Computed values

- TaW4Si9P (I4mm): DFT (r2SCAN) bulk elastic modulus 222 GPa
- orthorhombic YAlB4 (Pbam): r2SCAN+rVV10 bulk elastic modulus 184 GPa
- Zn3MoO4 (P-4m2): r2SCAN+U bulk elastic modulus 145 GPa
- tetragonal TaNbGeSi3 (P4mm): DFT (r2SCAN) bulk elastic modulus 177 GPa